First-principles data

compound; symmetry; functional; result
tetragonal ScPd12In3 intermetallic; P4/mmm; DFT-r2SCAN; "scandium 3d density of states at the Fermi energy per eV per scandium atom 0.36; palladium 4d density of states at the Fermi energy per eV per palladium atom 0.70; indium 5s density of states at the Fermi energy per eV per indium atom 0.18; indium 5p density of states at the Fermi energy per eV per indium atom 0.16"
orthorhombic HoAuAl intermetallic; Pnma; DFT-r2SCAN; "holmium 5d density of states at the Fermi energy per eV per holmium atom 0.76; gold 5d density of states at the Fermi energy per eV per gold atom 0.081; aluminum 3p density of states at the Fermi energy per eV per aluminum atom 0.41"
monoclinic Sr4Cu2Al3 intermetallic; C2/m; DFT-r2SCAN; "strontium 4d density of states at the Fermi energy per eV per strontium atom 0.66; copper 3d density of states at the Fermi energy per eV per copper atom 0.10; aluminum 3p density of states at the Fermi energy per eV per aluminum atom 0.50"
monoclinic Ba2BSe4; P21/m; r2SCAN+rVV10; "barium 5d density of states at the Fermi energy per eV per barium atom 0.017; boron 2p density of states at the Fermi energy per eV per boron atom 0.018; selenium 4p density of states at the Fermi energy per eV per selenium atom 0.13"